DFT results

| formula | case | theory | remark | result |
|---|---|---|---|---|
| Pca2_1 HfO₂ (111) slab in vacuum (8 cation layers) | polar c axis, optimized in-plane lattice constants, as-cut surface areas used, unpassivated | r2SCAN+rVV10 | not checked against measurements | ECN of cation layer 1 from the P+ surface 5.7; ECN of cation layer 2 from the P+ surface 6.7; ECN of cation layer 3 from the P+ surface 6.6; ECN of cation layer 4 from the P+ surface 6.6; ECN of cation layer 5 from the P+ surface 6.6; ECN of cation layer 6 from the P+ surface 6.6 |
| free-standing cubic (P4̄3m) ZrO₂(111) slab with 5 cation layers | after adsorption of 1 HF per 45 Å² on each of the two surfaces | r2SCAN+rVV10 | not checked against measurements; the film left that phase as it relaxed, and what it became depends on the search | eff. coordination no., cation layer 1 from the surface, avg. of both faces 6.0; eff. coordination no., cation layer 2 from the surface, avg. of both faces 6.8; eff. coordination no., cation layer 3 from the surface, avg. of both faces 6.8 |
| freestanding (101)-oriented tetragonal Hf₀.₅Zr₀.₅O₂ (P42/nmc) thin film with a thickness of 3 cation layers | top and bottom each with 4 replacement(s) of one O by 2 F per 45 Å² cell, alternating atomic layers of Hf and Zr, (hkl) in the 3.6 × 3.6 × 5.2 Å setting | r2SCAN+rVV10 | not checked against measurements; the film left that phase as it relaxed, and what it became depends on the search; the phase may yet survive in DFT | effective coordination number (ECoN) of cation layer 1 from the higher-vacuum-level surface 6.7; effective coordination number (ECoN) of cation layer 2 from the higher-vacuum-level surface 6.0; effective coordination number (ECoN) of cation layer 3 from the higher-vacuum-level surface 6.9 |
| isolated slab of 4 cation layers cleaved from bulk brookite TiO₂ parallel to (010) | indices based on a 9.2 × 5.4 × 5.1 Å unit cell, bare surfaces | r2SCAN+rVV10 | not checked against measurements | eff. coordination no., cation layer 1 from the surface, avg. of both faces 4.5; eff. coordination no., cation layer 2 from the surface, avg. of both faces 5.5 |
| wurtzite GaN (101̄0) slab model (space group P63mc, 6 cation layers, no substrate) | 2×1 supercell, 2 HCl adsorbed on each surface per 33 Å² cell | r2SCAN+rVV10 | not checked against measurements | eff. coordination no., cation layer 1 from the surface, avg. of both faces 3.9; eff. coordination no., cation layer 2 from the surface, avg. of both faces 4.0; eff. coordination no., cation layer 3 from the surface, avg. of both faces 4.0 |
| free-standing (110) film of 10 cation layers cut from zinc blende (F-43m) AlN | indices based on a 4.4 × 4.4 × 4.4 Å unit cell, 2×2 supercell, coverage of 3 H₂O per 54 Å² on each side | r2SCAN+rVV10 | not checked against measurements | eff. coordination no., cation layer 1 from the surface, avg. of both faces 3.9; eff. coordination no., cation layer 2 from the surface, avg. of both faces 4.0; eff. coordination no., cation layer 3 from the surface, avg. of both faces 4.0; eff. coordination no., cation layer 4 from the surface, avg. of both faces 4.0; eff. coordination no., cation layer 5 from the surface, avg. of both faces 4.0 |